Simulation summary

NaAg3ZrS4 (space group P-43m) was studied in GAM, where its bulk modulus B equals 23 GPa.
Within EAM (force field), Pd2Cu3Ag2 (space group Cm) is found to have a bulk modulus B of 140 GPa.
LaYAgAl (space group F-43m) was studied in PBEsol, where its bulk modulus B equals 61 GPa.
Within SevenNet-0 (machine-learned potential), MgZr4Rh5 (space group P4/mmm) (remark: doubtful: it relaxed to a cell whose proportions differ from the given one's by over 8%) is found to have a bulk modulus B of 133 GPa.
Mg3ZnAg2F10 (space group Cm) was studied in PET-MAD-S 1.6 (machine-learned potential), where its bulk modulus B equals 75 GPa.
InGa4As5 (space group Cm) was studied in PET-OMat-S (machine-learned potential), where its bulk modulus B equals 57 GPa.
Within Stillinger-Weber (force field), Hg4Zn4SeSTe6 (space group P1) is found to have a bulk modulus B of 53 GPa.
Within PET-OMAD-S (machine-learned potential), Y5Ru4Ga (space group P4/mmm) is found to have a bulk modulus B of 98 GPa.
Within HSE06, Ru2Sn3Pb (space group Fmm2) is found to have a bulk modulus B of 130 GPa.
TiV3ZnAlC2 (space group Cm) was studied in MACE-MPA-0 (machine-learned potential), where its bulk modulus B equals 172 GPa.
Sr2Pd4BiSb (space group C2/c) was studied in PET-OMat-S (machine-learned potential), where its bulk modulus B equals 42 GPa.
YLu3Si4 (space group Cm) was studied in PBEsol, where its bulk modulus B equals 101 GPa.
CsKPb2Br6 (space group Amm2) was studied in PBEsol, where its bulk modulus B equals 18 GPa.
M'-lutetium tantalate (space group P2/c) was studied in MACE-MPA-0 (machine-learned potential) (remark: doubtful: this method may have relaxed the cell to another structure than the given one), where its bulk modulus B equals 135 GPa.
Within HSEsol, Zr3Nb2MoN6 (space group P-6m2) is found to have a bulk modulus B of 322 GPa.
Within HSE06, NaLiB2C2 (space group Pmm2) is found to have a bulk modulus B of 151 GPa.